Simulation summary

Crystal & Symmetry & Case & Functional & Remark & Result \\
\hline
PbCdSn$_2$Se$_4$ & Pmmm, no. 47 & - & DFT-PBEsol & - & energy of formation -0.47 eV/atom \\
Sn3Si11 & I-4m2 & - & DFT (LDA) & doubtful: it includes the strain energy of another functional's geometry & energy of formation 0.11 eV/atom \\
LaTaN$_2$S & P4mm, no. 99 & - & DFT-PBEsol & without LO-TO splitting & top optical phonon 593 cm-1 \\
SnGe2Si5 & P-42m & -1% uniaxial strain along [001] & LAK & - & volume 23.0 Å³/atom \\
Zr$_2$P$_2$O & C2/m, no. 12 & -1% (100) biaxial strain & DFT-PBEsol & - & lowest optical phonon at the zone centre (negative if imaginary) 106.7 cm⁻¹ \\
Bi4Sb2S3 & P-3m1 & - & HSE06+D3 & - & lattice constant a 4.207 Å; lattice constant c 16.73 Å; density 7.612 g/cm³; mean distance to the nearest neighbour 2.882 Å; shortest distance from S to its first shell of neighbours 2.738 Å; longest distance from S to its first shell of neighbours 3.003 Å \\
Li$_2$MgTiSe$_4$ & P2/m, no. 10 & - & WC & - & calculated band gap 0.00 eV \\
CsRbAl$_2$S$_4$ & C2, no. 5 & under uniaxial strain of -2% in the [010] direction & DFT-HSE06 & - & calculated smallest direct gap 4.489 eV \\
C4S6 & P21/c & - & GW (G0W0@HSE06) & - & calculated band gap 3.18 eV \\
InAl$_2$NP$_2$ & Imm2, no. 44 & at 8 GPa & MN15 & - & calculated band gap 3.48 eV \\
TiMoS$_3$Se & P3m1, no. 156 & - & optPBE-vdW & - & energy of formation -1.08 eV/atom \\
In$_2$Bi$_2$Se$_5$ & P$\bar{3}$m1, no. 164 & -4.5% (0001) biaxial strain & r2SCAN+D3(BJ) & - & lattice constant a 3.976 Å; lattice constant c 17.11 Å; density 7.393 g/cm³; mean distance to the nearest neighbour 2.839 Å; shortest distance from Bi to its first shell of neighbours 2.814 Å; longest distance from Bi to its first shell of neighbours 3.091 Å \\
Fe$_2$Pd & Fd$\bar{3}$m, no. 227 & - & PET-OMat-S (machine-learned potential) & - & volume 12.9 Å³/atom \\
KAgCaSeS & P-1 & - & PET-MAD-S 1.6 (machine-learned potential) & without LO-TO splitting & top optical phonon 331 cm-1 \\
SrIn$_5$ & F$\bar{4}$3m, no. 216 & - & PET-OMAD-S (machine-learned potential) & - & lowest optical phonon at the zone centre (negative if imaginary) 14.19 cm⁻¹ \\
TaNbPt$_2$Pd$_8$ & C2/m, no. 12 & uniaxial strain ∥ [100]: +4.5%, transverse dimensions constant & DFT-r2SCAN & - & lowest optical phonon at the zone centre (negative if imaginary) 26.85 cm⁻¹ \\